Formula; Symmetry; System; Theory; d_min(S–C), q = -1 [angstrom]; Δr(S) from the lattice site, q = -1 [angstrom]
C; Fd-3m; S on C's site; hybrid DFT (HSE06); 1.70; 0.30